Relaxed structures from a DFT study of an ordered alloy with Se on 1 of 16 Mo sites in Mo (Im-3m); neutral Mo15Se cell of symmetry Pm-3m, in tension along [100]

They can include metastable forms, forms that only their symmetry keeps from distorting, and reference structures, such as a clean host or a free molecule. Many lattices were held, and may come from another functional.

The crystal with its guest (Mo15Se), relaxed in r2SCAN with the lattice free:
{"group": "Pm-3m", "cell": {"a": 6.299}, "sites": [["Mo", "1b", 0.5, 0.5, 0.5], ["Mo", "3c", 0, 0.5, 0.5], ["Mo", "3d", 0, 0, 0.5], ["Mo", "8g", 0.251, 0.251, 0.251], ["Se", "1a", 0, 0, 0]]}

The crystal with its guest (Mo15Se), relaxed in r2SCAN with its tensile strain held at 1% and its other strains free:
{"group": "P4/mmm", "cell": {"a": 6.281, "c": 6.362}, "sites": [["Mo", "1b", 0, 0, 0.5], ["Mo", "1c", 0.5, 0.5, 0], ["Mo", "1d", 0.5, 0.5, 0.5], ["Mo", "2e", 0, 0.5, 0.5], ["Mo", "2f", 0, 0.5, 0], ["Mo", "8r", 0.251, 0.251, 0.2512], ["Se", "1a", 0, 0, 0]]}

The crystal with its guest (Mo15Se), relaxed in r2SCAN with its tensile strain held at 2.5% and its other strains free:
{"group": "P4/mmm", "cell": {"a": 6.253, "c": 6.457}, "sites": [["Mo", "1b", 0, 0, 0.5], ["Mo", "1c", 0.5, 0.5, 0], ["Mo", "1d", 0.5, 0.5, 0.5], ["Mo", "2e", 0, 0.5, 0.5], ["Mo", "2f", 0, 0.5, 0], ["Mo", "8r", 0.2509, 0.2509, 0.2515], ["Se", "1a", 0, 0, 0]]}

The crystal with its guest (Mo15Se), relaxed in r2SCAN with its tensile strain held at 5% and its other strains free:
{"group": "P4/mmm", "cell": {"a": 6.208, "c": 6.614}, "sites": [["Mo", "1b", 0, 0, 0.5], ["Mo", "1c", 0.5, 0.5, 0], ["Mo", "1d", 0.5, 0.5, 0.5], ["Mo", "2e", 0, 0.5, 0.5], ["Mo", "2f", 0, 0.5, 0], ["Mo", "8r", 0.2506, 0.2506, 0.2519], ["Se", "1a", 0, 0, 0]]}

The crystal with its guest (Mo15Se), relaxed in r2SCAN with its tensile strain held at 7.5% and its other strains free:
{"group": "P4/mmm", "cell": {"a": 6.165, "c": 6.772}, "sites": [["Mo", "1b", 0, 0, 0.5], ["Mo", "1c", 0.5, 0.5, 0], ["Mo", "1d", 0.5, 0.5, 0.5], ["Mo", "2e", 0, 0.5, 0.5], ["Mo", "2f", 0, 0.5, 0], ["Mo", "8r", 0.2504, 0.2504, 0.2522], ["Se", "1a", 0, 0, 0]]}

The crystal with its guest (Mo15Se), relaxed in r2SCAN with its tensile strain held at 10% and its other strains free:
{"group": "P4/mmm", "cell": {"a": 6.118, "c": 6.929}, "sites": [["Mo", "1b", 0, 0, 0.5], ["Mo", "1c", 0.5, 0.5, 0], ["Mo", "1d", 0.5, 0.5, 0.5], ["Mo", "2e", 0, 0.5, 0.5], ["Mo", "2f", 0, 0.5, 0], ["Mo", "8r", 0.2503, 0.2503, 0.2525], ["Se", "1a", 0, 0, 0]]}

The crystal with its guest (Mo15Se), relaxed in r2SCAN with its tensile strain held at 12.5% and its other strains free:
{"group": "P4/mmm", "cell": {"a": 6.068, "c": 7.087}, "sites": [["Mo", "1b", 0, 0, 0.5], ["Mo", "1c", 0.5, 0.5, 0], ["Mo", "1d", 0.5, 0.5, 0.5], ["Mo", "2e", 0, 0.5, 0.5], ["Mo", "2f", 0, 0.5, 0], ["Mo", "8r", 0.2501, 0.2501, 0.2531], ["Se", "1a", 0, 0, 0]]}

The crystal with its guest (Mo15Se), relaxed in r2SCAN with its tensile strain held at 15% and its other strains free:
{"group": "P4/mmm", "cell": {"a": 6.009, "c": 7.244}, "sites": [["Mo", "1b", 0, 0, 0.5], ["Mo", "1c", 0.5, 0.5, 0], ["Mo", "1d", 0.5, 0.5, 0.5], ["Mo", "2e", 0, 0.5, 0.5], ["Mo", "2f", 0, 0.5, 0], ["Mo", "8r", 0.2502, 0.2502, 0.2537], ["Se", "1a", 0, 0, 0]]}

The crystal with its guest (Mo15Se), relaxed in r2SCAN with its tensile strain held at 17.5% and its other strains free:
{"group": "P4/mmm", "cell": {"a": 5.93, "c": 7.402}, "sites": [["Mo", "1b", 0, 0, 0.5], ["Mo", "1c", 0.5, 0.5, 0], ["Mo", "1d", 0.5, 0.5, 0.5], ["Mo", "2e", 0, 0.5, 0.5], ["Mo", "2f", 0, 0.5, 0], ["Mo", "8r", 0.2509, 0.2509, 0.2519], ["Se", "1a", 0, 0, 0]]}

The crystal with its guest (Mo15Se), relaxed in r2SCAN with its tensile strain held at 13.3% and its other strains free:
{"group": "P4/mmm", "cell": {"a": 6.05, "c": 7.137}, "sites": [["Mo", "1b", 0, 0, 0.5], ["Mo", "1c", 0.5, 0.5, 0], ["Mo", "1d", 0.5, 0.5, 0.5], ["Mo", "2e", 0, 0.5, 0.5], ["Mo", "2f", 0, 0.5, 0], ["Mo", "8r", 0.2501, 0.2501, 0.2533], ["Se", "1a", 0, 0, 0]]}

The crystal with its guest (Mo15Se), relaxed in PBEsol with the lattice free:
{"group": "Pm-3m", "cell": {"a": 6.258}, "sites": [["Mo", "1b", 0.5, 0.5, 0.5], ["Mo", "3c", 0, 0.5, 0.5], ["Mo", "3d", 0, 0, 0.5], ["Mo", "8g", 0.2506, 0.2506, 0.2506], ["Se", "1a", 0, 0, 0]]}

The crystal with its guest (Mo15Se), relaxed in PBEsol with its tensile strain held at 1% and its other strains free:
{"group": "P4/mmm", "cell": {"a": 6.239, "c": 6.32}, "sites": [["Mo", "1b", 0, 0, 0.5], ["Mo", "1c", 0.5, 0.5, 0], ["Mo", "1d", 0.5, 0.5, 0.5], ["Mo", "2e", 0, 0.5, 0.5], ["Mo", "2f", 0, 0.5, 0], ["Mo", "8r", 0.2506, 0.2506, 0.2508], ["Se", "1a", 0, 0, 0]]}

The crystal with its guest (Mo15Se), relaxed in PBEsol with its tensile strain held at 2.5% and its other strains free:
{"group": "P4/mmm", "cell": {"a": 6.21, "c": 6.414}, "sites": [["Mo", "1b", 0, 0, 0.5], ["Mo", "1c", 0.5, 0.5, 0], ["Mo", "1d", 0.5, 0.5, 0.5], ["Mo", "2e", 0, 0.5, 0.5], ["Mo", "2f", 0, 0.5, 0], ["Mo", "8r", 0.2506, 0.2506, 0.251], ["Se", "1a", 0, 0, 0]]}

The crystal with its guest (Mo15Se), relaxed in PBEsol with its tensile strain held at 5% and its other strains free:
{"group": "P4/mmm", "cell": {"a": 6.165, "c": 6.571}, "sites": [["Mo", "1b", 0, 0, 0.5], ["Mo", "1c", 0.5, 0.5, 0], ["Mo", "1d", 0.5, 0.5, 0.5], ["Mo", "2e", 0, 0.5, 0.5], ["Mo", "2f", 0, 0.5, 0], ["Mo", "8r", 0.2503, 0.2503, 0.2512], ["Se", "1a", 0, 0, 0]]}

The crystal with its guest (Mo15Se), relaxed in PBEsol with its tensile strain held at 7.5% and its other strains free:
{"group": "P4/mmm", "cell": {"a": 6.12, "c": 6.727}, "sites": [["Mo", "1b", 0, 0, 0.5], ["Mo", "1c", 0.5, 0.5, 0], ["Mo", "1d", 0.5, 0.5, 0.5], ["Mo", "2e", 0, 0.5, 0.5], ["Mo", "2f", 0, 0.5, 0], ["Mo", "8r", 0.2502, 0.2502, 0.2513], ["Se", "1a", 0, 0, 0]]}

The crystal with its guest (Mo15Se), relaxed in PBEsol with its tensile strain held at 10% and its other strains free:
{"group": "P4/mmm", "cell": {"a": 6.074, "c": 6.883}, "sites": [["Mo", "1b", 0, 0, 0.5], ["Mo", "1c", 0.5, 0.5, 0], ["Mo", "1d", 0.5, 0.5, 0.5], ["Mo", "2e", 0, 0.5, 0.5], ["Mo", "2f", 0, 0.5, 0], ["Mo", "8r", 0.25, 0.25, 0.2513], ["Se", "1a", 0, 0, 0]]}

The crystal with its guest (Mo15Se), relaxed in PBEsol with its tensile strain held at 15% and its other strains free:
{"group": "P4/mmm", "cell": {"a": 5.956, "c": 7.196}, "sites": [["Mo", "1b", 0, 0, 0.5], ["Mo", "1c", 0.5, 0.5, 0], ["Mo", "1d", 0.5, 0.5, 0.5], ["Mo", "2e", 0, 0.5, 0.5], ["Mo", "2f", 0, 0.5, 0], ["Mo", "8r", 0.2501, 0.2501, 0.2515], ["Se", "1a", 0, 0, 0]]}

The crystal with its guest (Mo15Se), relaxed in PBEsol with its tensile strain held at 13.75% and its other strains free:
{"group": "P4/mmm", "cell": {"a": 5.99, "c": 7.118}, "sites": [["Mo", "1b", 0, 0, 0.5], ["Mo", "1c", 0.5, 0.5, 0], ["Mo", "1d", 0.5, 0.5, 0.5], ["Mo", "2e", 0, 0.5, 0.5], ["Mo", "2f", 0, 0.5, 0], ["Mo", "8r", 0.25, 0.25, 0.2515], ["Se", "1a", 0, 0, 0]]}

The crystal with its guest (Mo15Se), relaxed in PBEsol with its tensile strain held at 12.5% and its other strains free:
{"group": "P4/mmm", "cell": {"a": 6.02, "c": 7.04}, "sites": [["Mo", "1b", 0, 0, 0.5], ["Mo", "1c", 0.5, 0.5, 0], ["Mo", "1d", 0.5, 0.5, 0.5], ["Mo", "2e", 0, 0.5, 0.5], ["Mo", "2f", 0, 0.5, 0], ["Mo", "8r", 0.2499, 0.2499, 0.2517], ["Se", "1a", 0, 0, 0]]}

The crystal with its guest (Mo15Se), relaxed in RPBE with the lattice free:
{"group": "Pm-3m", "cell": {"a": 6.351}, "sites": [["Mo", "1b", 0.5, 0.5, 0.5], ["Mo", "3c", 0, 0.5, 0.5], ["Mo", "3d", 0, 0, 0.5], ["Mo", "8g", 0.251, 0.251, 0.251], ["Se", "1a", 0, 0, 0]]}

The crystal with its guest (Mo15Se), relaxed in RPBE with its tensile strain held at 1% and its other strains free:
{"group": "P4/mmm", "cell": {"a": 6.333, "c": 6.415}, "sites": [["Mo", "1b", 0, 0, 0.5], ["Mo", "1c", 0.5, 0.5, 0], ["Mo", "1d", 0.5, 0.5, 0.5], ["Mo", "2e", 0, 0.5, 0.5], ["Mo", "2f", 0, 0.5, 0], ["Mo", "8r", 0.251, 0.251, 0.2512], ["Se", "1a", 0, 0, 0]]}

The crystal with its guest (Mo15Se), relaxed in RPBE with its tensile strain held at 2.5% and its other strains free:
{"group": "P4/mmm", "cell": {"a": 6.304, "c": 6.51}, "sites": [["Mo", "1b", 0, 0, 0.5], ["Mo", "1c", 0.5, 0.5, 0], ["Mo", "1d", 0.5, 0.5, 0.5], ["Mo", "2e", 0, 0.5, 0.5], ["Mo", "2f", 0, 0.5, 0], ["Mo", "8r", 0.251, 0.251, 0.2515], ["Se", "1a", 0, 0, 0]]}

The crystal with its guest (Mo15Se), relaxed in RPBE with its tensile strain held at 5% and its other strains free:
{"group": "P4/mmm", "cell": {"a": 6.259, "c": 6.669}, "sites": [["Mo", "1b", 0, 0, 0.5], ["Mo", "1c", 0.5, 0.5, 0], ["Mo", "1d", 0.5, 0.5, 0.5], ["Mo", "2e", 0, 0.5, 0.5], ["Mo", "2f", 0, 0.5, 0], ["Mo", "8r", 0.2506, 0.2506, 0.2518], ["Se", "1a", 0, 0, 0]]}

The crystal with its guest (Mo15Se), relaxed in RPBE with its tensile strain held at 7.5% and its other strains free:
{"group": "P4/mmm", "cell": {"a": 6.214, "c": 6.828}, "sites": [["Mo", "1b", 0, 0, 0.5], ["Mo", "1c", 0.5, 0.5, 0], ["Mo", "1d", 0.5, 0.5, 0.5], ["Mo", "2e", 0, 0.5, 0.5], ["Mo", "2f", 0, 0.5, 0], ["Mo", "8r", 0.2505, 0.2505, 0.2521], ["Se", "1a", 0, 0, 0]]}

The crystal with its guest (Mo15Se), relaxed in RPBE with its tensile strain held at 10% and its other strains free:
{"group": "P4/mmm", "cell": {"a": 6.169, "c": 6.987}, "sites": [["Mo", "1b", 0, 0, 0.5], ["Mo", "1c", 0.5, 0.5, 0], ["Mo", "1d", 0.5, 0.5, 0.5], ["Mo", "2e", 0, 0.5, 0.5], ["Mo", "2f", 0, 0.5, 0], ["Mo", "8r", 0.2504, 0.2504, 0.2524], ["Se", "1a", 0, 0, 0]]}

The crystal with its guest (Mo15Se), relaxed in RPBE with its tensile strain held at 15% and its other strains free:
{"group": "P4/mmm", "cell": {"a": 6.053, "c": 7.304}, "sites": [["Mo", "1b", 0, 0, 0.5], ["Mo", "1c", 0.5, 0.5, 0], ["Mo", "1d", 0.5, 0.5, 0.5], ["Mo", "2e", 0, 0.5, 0.5], ["Mo", "2f", 0, 0.5, 0], ["Mo", "8r", 0.2504, 0.2504, 0.2535], ["Se", "1a", 0, 0, 0]]}

The crystal with its guest (Mo15Se), relaxed in RPBE with its tensile strain held at 13.75% and its other strains free:
{"group": "P4/mmm", "cell": {"a": 6.087, "c": 7.225}, "sites": [["Mo", "1b", 0, 0, 0.5], ["Mo", "1c", 0.5, 0.5, 0], ["Mo", "1d", 0.5, 0.5, 0.5], ["Mo", "2e", 0, 0.5, 0.5], ["Mo", "2f", 0, 0.5, 0], ["Mo", "8r", 0.2502, 0.2502, 0.2532], ["Se", "1a", 0, 0, 0]]}

The crystal with its guest (Mo15Se), relaxed in RPBE with its tensile strain held at 12.5% and its other strains free:
{"group": "P4/mmm", "cell": {"a": 6.115, "c": 7.145}, "sites": [["Mo", "1b", 0, 0, 0.5], ["Mo", "1c", 0.5, 0.5, 0], ["Mo", "1d", 0.5, 0.5, 0.5], ["Mo", "2e", 0, 0.5, 0.5], ["Mo", "2f", 0, 0.5, 0], ["Mo", "8r", 0.2502, 0.2502, 0.2531], ["Se", "1a", 0, 0, 0]]}
